Computed values

[DFT (r2SCAN)] RbAgTe (P-6m2): D_calc = 5.101 g/cm³, mean nearest-neighbour (NN) spacing = 3.118 angstrom, unit-cell edge length a = 4.799 angstrom, unit-cell parameter c = 5.238 angstrom, average of the 12 shortest interatomic distances from the Rb site = 3.813 angstrom
[DFT-PBEsol] MgLu2TiO6 (R-3): low-frequency dielectric constant = 27.9
[r2SCAN50] SnGe2SeTe2 (P3m1) (remark: doubtful: the k-mesh, or the interpolation on it, may be too coarse): calculated band gap Eg = 1.77 eV
[PET-OMAD-S+D3(BJ) (machine-learned potential)] LiTiRhSi (F-43m): formation enthalpy = -0.87 eV/atom
[hybrid DFT (HSE06)] MgSc3O (Pm-3m), +4.5% shear strain between [110] and [001]: lowest Γ-point phonon frequency excluding acoustic modes (imaginary reported as negative) = 207.9 1/cm
[PET-OMAD-S (machine-learned potential)] HfGeO4 (hafnium germanate) (I4_1/amd): G_Hill = 88.40 GPa, E_VRH = 232.6 GPa, stiffness matrix element C11 = 372.7 GPa, stiffness matrix element C12 = 79.87 GPa, stiffness matrix element C13 = 141.4 GPa, stiffness matrix element C33 = 444.2 GPa
[DFT (LDA)] CdSiP2 (I-42d), +1% biaxial strain in the (100) plane: strain energy Es = 1.436 meV per atom, average in-plane stress (tensile positive) = 1.187 GPa
[DFT (r2SCAN)] HfZr3Ga2 (Fmm2): density of states within about 0.2 eV of the Fermi energy = 0.902 states/eV per atom, Drude plasma energy ħω_p averaged over directions = 3.976 eV, ⟨ρλ⟩ (orientational average) = 12.74 10⁻¹⁶ Ω m²